Simulation summary

[r2SCAN meta-GGA] orthorhombic Pt₂La₃Ca (Pmc2₁, #26): density = 8.20 g/cm³, energy above competing phases = 27 meV/atom, cohesive energy = 5.08 eV/atom, states at Fermi level = 0.87 per eV per atom
[r²SCAN+U] Fe4(PO4)3 (Cc): density = 3.75 g/cm³, energy above competing phases = 16 meV/atom
[r2SCAN meta-GGA] 312 MAX phase Ti₃GeC₂: density = 5.42 g/cm³, energy above competing phases = -9 meV/atom, cohesive energy = 6.47 eV/atom, states at Fermi level = 0.33 per eV per atom; vs expt.: density = 5.6 g/cm³ (312 MAX phase)
[r²SCAN+rVV10] Ca2Mg2As2O (I4/mmm): density = 3.72 g/cm³, energy above competing phases = 6 meV/atom, cohesive energy = 4.20 eV/atom
[r2SCAN meta-GGA] trigonal Ti₂N (P-31m, #162): density = 4.99 g/cm³, energy above competing phases = 66 meV/atom, cohesive energy = 6.11 eV/atom, states at Fermi level = 0.70 per eV per atom; vs expt.: Ti2N (P42/mnm): density = 4.91 g/cm³ (X-ray density)
[r²SCAN+rVV10] rhombohedral In₄CdSb₄S (R3m, #160): density = 5.51 g/cm³, energy above competing phases = 36 meV/atom, cohesive energy = 2.90 eV/atom, states at Fermi level = 0.00 per eV per atom
[r²SCAN+rVV10] cubic CuS (F-43m, #216): density = 4.66 g/cm³, cohesive energy = 3.88 eV/atom, states at Fermi level = 0.807 per eV per atom; vs expt.: CuS (P63/mmc): density = 4.76 g/cm³, cohesive energy = 670.2 kJ/mol (standard enthalpy of atomisation at 298 K)
[r²SCAN+U+rVV10] orthorhombic VAl₂O₅ (Cmcm, #63): density = 3.85 g/cm³, energy above competing phases = 54 meV/atom